Computed values

Cs2Tl3Cl5(010) [#12], film thickness 6.8 Å; DFT (r2SCAN); surface energy σ 0.19 J/m²
CaYPt2(110) [#123], film thickness 12.2 Å; PET-OMat-S (machine-learned potential); surface energy σ 0.87 J/m²